DFT results

Q: What does PBEsol ΔSCF on HSE06 geometries give for a Hf atom (bonded to 5 O at 2.00 to 2.13 Å and 1 F at 2.35 Å; bonded to the added F; 3.3 Å into the amorphous HfO2 from the interface) at an O vacancy with added F (charge +1; 2.3 Å into the amorphous HfO2 from the interface) in a stack of a-HfO2-coated a-In2O3 (remark: atoms' shifts narrowly missed their lab check; one small model of the interface; the frozen core made Hf's shifts 21% too large in test molecules)?
A: The Hf 4f binding energy shift relative to the average inside the defect-free amorphous HfO2 is -0.03 eV, the ΔE_init(Hf 4f) relative to the mean binding energy inside defect-free a-HfO2 is -0.02 eV and the Hf 4f binding energy shift arising from final-state effects, relative to the average line inside the amorphous HfO2 in the absence of the defect is -0.01 eV.

Q: What does LAK ΔSCF on r2SCAN geometries give for a Hf atom (bonded to 6 O at 1.99 to 2.17 Å; 2.0 Å from the defect's centre; 3.1 Å into the monoclinic HfO2(010) from the electrode's outer plane) at an O vacancy (4.1 Å into the monoclinic HfO2(010) from the electrode's outer plane) in a stack of metal-insulator-metal stack of monoclinic (010) HfO2 with (001) TiN electrodes and an additional oxygen dose of 7.5 × 10¹⁴ atoms/cm² (remark: atoms' shifts narrowly missed their lab check; one small model of the interface; includes a wider rearrangement of the stack; atoms move off their sites; the defect has rebonded away from its first site; a lower structure may be missing; the shift's zero is unsure by a few tenths of an eV; the frozen core made Hf's shifts 21% too large in test molecules)?
A: The Hf 4f CLS vs. the average BE 3–5.5 Å from the metal in defect-free m-HfO2(010) is 0.10 eV.